At the PBEsol level, Fe₂S₃N (Pm, no. 6) shows a B_0 of 193 GPa.
At the HSE06 level, clinopyroxene NaFeGe₂O₆ (remark: not the ground state) shows an atomic volume of 12 Å3/atom.
According to r2SCAN, the (100) surface of HfAsP (P4/nmm) (10.7 Å film) has a specific surface energy of 1.4 J/m2.
At the r2SCAN level, BaV3O8 (P21/m) shows a maximum site-projected spin moment of 0.703 μB.
At the r2SCAN level, Co₃Ag intermetallic (Pmmn, no. 59) shows a formation energy of 0.3 eV atom⁻¹.
According to LDA, Sb₄Se₃Te₃ (Cm, no. 8) has a computed VBM–CBM gap of 0.2 eV. Measurements on Sb2Se1.5Te1.5 (alloy) find an optical gap of 0.09 eV (optical properties).
According to MACE-MPA-0 (machine-learned potential), TbNbO4 (C2/c) has a formation energy of -3.3 eV atom⁻¹.
According to PBEsol, Sr₂InSn intermetallic (Fm3̄m, no. 225) has a formation energy of -0.5 eV atom⁻¹.
At the PBEsol level, HfZr₃VN₅ (hafnium zirconium vanadium nitride) (I4mm, no. 107) (remark: not the ground state) shows a B_0 of 257 GPa.
According to optB88-vdW, a vanadium-on-Hf substitution (site 2 of 2) in Hf₅NbN₆ (hafnium niobium nitride) (R32, no. 155) (1 out of 20) has a DOS near E_F (about ±0.4 eV) of 0.310 states/eV per atom.
According to HSE06, CuAgB₂Se₄ (I4̄, no. 82) has an atomic volume of 18 Å3/atom.
At the LDA level, an Ir-on-Au substitution (Ir_Au) in Nb₃Au₂ intermetallic (I4/mmm, no. 139) (with 25% iridium) shows a DOS near E_F (about ±0.4 eV) of 0.759 states/eV per atom.